First-principles data

Within DFT (PBEsol), the solute Au on the (110) surface of Mo (Im-3m) (unreconstructed, with the step along [1-11], on the vicinal (5 4 -1) surface with terraces 11.5 Å wide, one Au per 8.1 Å of step) (remark: the same calculation in r2SCAN+rVV10 missed its lab check) is found to have a step binding energy (most stable step site vs. most stable terrace site, positive if the step is favored) of 0.28 eV, a shift in step-edge energy per unit length for terrace-to-step transfer of gold of -34 meV/Å, a log₁₀(θ_step/θ_terrace) for the most favorable step and terrace sites in the dilute Boltzmann limit at 25 °C of 4.7, a log₁₀(θ_step/θ_terrace) for the most favorable step and terrace sites in the dilute Boltzmann limit at 200 °C of 3.0 and a log₁₀(θ_step/θ_terrace) for the most favorable step and terrace sites in the dilute Boltzmann limit at 400 °C of 2.1.